First-principles data

Zr8Ru2N5 (P4/mmm); DFT (r2SCAN); formation energy ΔE_cp relative to the most competing phases 18 meV/atom; Fermi-level density of states 0.23 per eV per atom
Ag3Si8H8I3 (P321); DFT (r2SCAN) (remark: with spin-orbit coupling); formation energy ΔE_cp relative to the most competing phases 71 meV/atom
Be8Hg2Po7Te3 (P1); DFT (r2SCAN) (remark: with spin-orbit coupling); formation energy ΔE_cp relative to the most competing phases 41 meV/atom
PtTe3 (P-3m1); r2SCAN+rVV10; formation energy ΔE_cp relative to the most competing phases 49 meV/atom; Fermi-level density of states 0.25 per eV per atom
Hf2Sn4Ta2O13 (P1); DFT (r2SCAN) (remark: with spin-orbit coupling); formation energy ΔE_cp relative to the most competing phases 51 meV/atom
La2Zn2O2Te2Se (I-4m2); DFT (r2SCAN); formation energy ΔE_cp relative to the most competing phases 27 meV/atom
CeSi (Pnma); DFT (r2SCAN); formation energy ΔE_cp relative to the most competing phases 11 meV/atom; Fermi-level density of states 1.15 per eV per atom
C40 TiSi2 (P6222); DFT (r2SCAN); formation energy ΔE_cp relative to the most competing phases 38 meV/atom; Fermi-level density of states 0.39 per eV per atom
B2TeF6 (P31); r2SCAN+rVV10; formation energy ΔE_cp relative to the most competing phases 28 meV/atom
W5ReSi12 (Cmme); DFT (r2SCAN) (remark: with spin-orbit coupling); formation energy ΔE_cp relative to the most competing phases 31 meV/atom
GdAlTiO5 (Pbam); r2SCAN+U; formation energy ΔE_cp relative to the most competing phases -18 meV/atom
Tm2MgCS2 (P-3m1); r2SCAN+rVV10; formation energy ΔE_cp relative to the most competing phases 10 meV/atom
V3Ni9Cu2 (Cmmm); DFT (r2SCAN); formation energy ΔE_cp relative to the most competing phases 37 meV/atom; Fermi-level density of states 0.55 per eV per atom
Ti6NbV7S26 (P-3); DFT (r2SCAN); formation energy ΔE_cp relative to the most competing phases 38 meV/atom; Fermi-level density of states 0.36 per eV per atom
TlZnScSe3 (Cmcm); hybrid DFT (HSE06) (remark: with spin-orbit coupling); formation energy ΔE_cp relative to the most competing phases 33 meV/atom
LaMoSbO6 (P21/m); DFT (r2SCAN); formation energy ΔE_cp relative to the most competing phases 40 meV/atom
Th4Ir3 (I-43d); DFT (r2SCAN) (remark: with spin-orbit coupling); formation energy ΔE_cp relative to the most competing phases 54 meV/atom
Ta7Se2S (C2/m); r2SCAN+rVV10; formation energy ΔE_cp relative to the most competing phases 50 meV/atom; Fermi-level density of states 0.40 per eV per atom
Zn2PtO4 (Cm); DFT (r2SCAN); formation energy ΔE_cp relative to the most competing phases 15 meV/atom
Ti12O23(O2) (Cm); DFT (r2SCAN); formation energy ΔE_cp relative to the most competing phases 39 meV/atom
BaInI3 (Pnma); DFT (r2SCAN); formation energy ΔE_cp relative to the most competing phases 25 meV/atom
Tb3AsSe3 (I4132); r2SCAN+rVV10; formation energy ΔE_cp relative to the most competing phases 16 meV/atom
Li6Mg6In6Te17Se (P1); DFT (r2SCAN); formation energy ΔE_cp relative to the most competing phases 21 meV/atom; atomization energy per atom 2.97 eV atom⁻¹
GaAl6Sb7 (P63); r2SCAN+rVV10; formation energy ΔE_cp relative to the most competing phases 9 meV/atom